{"compound": "wurtzite AlN", "space_group": "P63mc", "system": "interstitial O, net spin 1 μB at charge -1 and 0 μB at charge -2, in a metastable form at charge -2", "method": "HISS + one-dimensional multiphonon theory with HSE06 coupling", "remark": "one charge is never the lowest (negative U); one vibration describes it poorly; other routes probably dominate; such values missed their lab check badly, and real capture can be far faster", "direct MPE hole capture cross section at 300 K (initial charge -2) [cm²]": 9.3e-22}
{"compound": "cubic GaP", "system": "Ga-on-P antisite defect (Ga_P), M_tot = 2 μ_B at q = 0, M_tot = 1 μ_B at q = -1", "method": "HISS + one-dimensional multiphonon theory with HSE06 coupling", "remark": "the spin is unsure; the carrier changes its orbital on the way; from an extrapolated curve; other routes probably dominate; such values missed their lab check badly, and real capture can be far faster", "direct MPE hole capture cross section at 300 K (initial charge -1) [cm²]": 1e-19}
{"compound": "monoclinic HfO2", "system": "Sc–Cu defect pair (Sc_Hf–Cu_i), M_tot = 0 μ_B at q = +2, M_tot = 1 μ_B at q = +1", "method": "r2SCAN + one-dimensional multiphonon theory with HSE06 coupling", "remark": "the host also self-traps holes; such values missed their lab check badly, and real capture can be far faster", "direct MPE hole capture cross section at 300 K (initial charge +1) [cm²]": 1.1e-17}
{"compound": "rutile TiO2", "space_group": "P42/mnm", "system": "Rh on Ti's site, net spin 1 μB at charge 0 and 0 μB at charge -1", "method": "DD-r2SCAN + one-dimensional multiphonon theory with HSE06 coupling", "remark": "depends on the cell's size; the host also self-traps holes; other routes probably dominate; such values missed their lab check badly, and real capture can be far faster", "direct MPE hole capture cross section at 300 K (initial charge -1) [cm²]": 6.5e-16}
{"compound": "cubic Y2O3", "system": "Y-site vanadium, 6-coordinate Y site, mean Y–O bond length 2.28 Å, spin-only moments 0 μB (charge +2) and 1 μB (charge +1)", "method": "r2SCAN + one-dimensional multiphonon theory with HSE06 coupling", "remark": "other routes probably dominate; such values missed their lab check badly, and real capture can be far faster", "direct non-radiative multiphonon capture cross-section for electrons at 300 K, defect initially in charge state +2 [cm²]": 1.6e-20}
{"compound": "4H-SiC", "space_group": "P63mc, hexagonal", "system": "vacancy–O defect pair (V_Si–O_i), Si k-site, spin moment 1 μB at q = -1, 0 μB at q = -2, not the ground-state structure at q = -1 but a metastable one", "method": "HSE06 + one-dimensional multiphonon theory", "remark": "the same atoms are lower as another defect; such values missed their lab check badly, and real capture can be far faster", "direct non-radiative multiphonon capture cross-section for electrons at 300 K, defect initially in charge state -1 [cm²]": 4.2e-17, "direct non-radiative multiphonon capture cross-section for electrons at 150 K, defect initially in charge state -1 [cm²]": 1.2e-17, "direct non-radiative multiphonon capture cross-section for electrons at 450 K, defect initially in charge state -1 [cm²]": 7.3e-17, "electron capture coefficient C_n at 300 K by direct multiphonon capture, initial charge state -1 [cm³/s]": 8.2e-10, "activation energy of the electron capture cross-section near 300 K, charge state -1 [eV]": 0.04}
{"compound": "wurtzite GaN", "system": "Mn–Sn defect pair (Mn_Ga–Sn_Ga), M_tot = 4 μ_B at q = +1, M_tot = 5 μ_B at q = 0", "method": "r2SCAN + one-dimensional multiphonon theory with HSE06 coupling", "remark": "from an extrapolated curve; such values missed their lab check badly, and real capture can be far faster", "direct MPE hole capture cross section at 300 K (initial charge 0) [cm²]": 1.6e-16}
{"compound": "monoclinic InGaZnO4", "space_group": "P2/m, monoclinic", "system": "Si–F defect pair (Si_Ga–F_i), ordered cations, spin moment of 1 μB in the +1 charge state and 0 μB in the 0 charge state, with the 0 state in a metastable geometry", "method": "r2SCAN + one-dimensional multiphonon theory with HSE06 coupling", "remark": "the same atoms are lower as another defect; one vibration describes it poorly; one charge would lose its carrier to a band; other routes probably dominate; such values missed their lab check badly, and real capture can be far faster", "direct non-radiative multiphonon capture cross-section for electrons at 300 K, defect initially in charge state +1 [cm²]": 9e-17}
{"compound": "sapphire (Al2O3)", "system": "Al-site Zr (Zr_Al), M_tot = 1 μ_B at q = 0, M_tot = 2 μ_B at q = -1", "method": "HISS + one-dimensional multiphonon theory with HSE06 coupling", "remark": "depends on where the coupling is taken; such values missed their lab check badly, and real capture can be far faster", "direct non-radiative multiphonon capture cross-section for electrons at 300 K, defect initially in charge state 0 [cm²]": 5.6e-16}
{"compound": "c-Si", "system": "interstitial Pt atom (Pt_i), M_tot = 1 μ_B at q = +1, M_tot = 0 μ_B at q = 0", "method": "DD-r2SCAN + one-dimensional multiphonon theory with HSE06 coupling", "remark": "from an extrapolated curve; near or past the s-wave limit, so it only shows fast capture; such values missed their lab check badly, and real capture can be far faster", "direct MPE hole capture cross section at 300 K (initial charge 0) [cm²]": 3e-14}
{"compound": "monoclinic Ga2O3", "system": "O-site Se (Se_O), 3-coordinate O site, mean O–Ga bond length 1.91 Å, spin-only moments 1 μB (charge +1) and 0 μB (charge 0)", "method": "r2SCAN + one-dimensional multiphonon theory with HSE06 coupling", "remark": "one charge is never the lowest (negative U); the host also self-traps holes; such values missed their lab check badly, and real capture can be far faster", "direct MPE hole capture cross section at 300 K (initial charge 0) [cm²]": 8.5e-15}
{"compound": "hexagonal La2O3", "space_group": "P-3m1, trigonal", "system": "La-site Sb (Sb_La), total spin moment of 0 μB in the +2 charge state and 1 μB in the +1 charge state, with a metastable structure in the +1 charge state", "method": "HISS + one-dimensional multiphonon theory with HSE06 coupling", "remark": "one charge is never the lowest (negative U); one vibration describes it poorly; the host also self-traps holes; depends on where the coupling is taken; such values missed their lab check badly, and real capture can be far faster", "direct MPE hole capture cross section at 300 K (initial charge +1) [cm²]": 1.7e-22}
{"compound": "bixbyite In2O3", "system": "N–vacancy defect pair (N_O–V_O), total spin moment of 1 μB in the +2 charge state and 0 μB in the +1 charge state, with a metastable structure in the +2 charge state", "method": "HSE06 + one-dimensional multiphonon theory", "remark": "one charge is never the lowest (negative U); other routes probably dominate; such values missed their lab check badly, and real capture can be far faster", "direct non-radiative multiphonon capture cross-section for electrons at 300 K, defect initially in charge state +2 [cm²]": 4e-16, "direct non-radiative multiphonon capture cross-section for electrons at 150 K, defect initially in charge state +2 [cm²]": 3e-16, "direct non-radiative multiphonon capture cross-section for electrons at 450 K, defect initially in charge state +2 [cm²]": 4.8e-16, "electron capture coefficient C_n at 300 K by direct multiphonon capture, initial charge state +2 [cm³/s]": 1e-08, "activation energy of the electron capture cross-section near 300 K, charge state +2 [eV]": 0.01}
{"compound": "zinc blende InP", "space_group": "F-43m, cubic", "system": "In-site Sb (Sb_In), M_tot = 0 μ_B at q = +2, M_tot = 1 μ_B at q = +1", "method": "r2SCAN + one-dimensional multiphonon theory with HSE06 coupling", "remark": "other routes probably dominate; depends on where the coupling is taken; such values missed their lab check badly, and real capture can be far faster", "direct MPE hole capture cross section at 300 K (initial charge +1) [cm²]": 6.2e-19}
{"compound": "ordered Hf0.5Zr0.5O2", "space_group": "Pc, monoclinic", "system": "interstitial N atom (N_i), total spin moment of 0 μB in the +3 charge state and 1 μB in the +2 charge state, with a metastable structure in the +2 charge state", "method": "r2SCAN + one-dimensional multiphonon theory with HSE06 coupling", "remark": "the carrier changes its orbital on the way; one vibration describes it poorly; the host also self-traps holes; such values missed their lab check badly, and real capture can be far faster", "direct MPE hole capture cross section at 300 K (initial charge +2) [cm²]": 7.8e-24}
{"compound": "CaF2", "space_group": "Fm-3m", "system": "interstitial F, net spin 0 μB at charge +1 and 1 μB at charge 0", "method": "HSE06 + one-dimensional multiphonon theory", "remark": "the spin is unsure; may be a broken-symmetry spin state; one vibration describes it poorly; such values missed their lab check badly, and real capture can be far faster", "direct MPE hole capture cross section at 300 K (initial charge 0) [cm²]": 1.8e-18, "direct MPE hole capture cross section at 150 K (initial charge 0) [cm²]": 1.8e-21, "direct MPE hole capture cross section at 450 K (initial charge 0) [cm²]": 1.9e-17, "hole capture coefficient C_p at 300 K by direct multiphonon capture, initial charge state 0 [cm³/s]": 1.1e-11, "local Arrhenius activation energy of the cross-section for capturing a hole at charge 0, near 300 K [eV]": 0.18}
{"compound": "alpha-quartz SiO2", "space_group": "P3221", "system": "C on O's site next to interstitial Li, net spin 2 μB at charge +1 and 1 μB at charge 0, in a metastable form at charge +1", "method": "r2SCAN + one-dimensional multiphonon theory with HSE06 coupling", "remark": "the pair isn't bound at some charges; from an extrapolated curve; depends on where the coupling is taken; such values missed their lab check badly, and real capture can be far faster", "direct MPE hole capture cross section at 300 K (initial charge 0) [cm²]": 8.7e-15}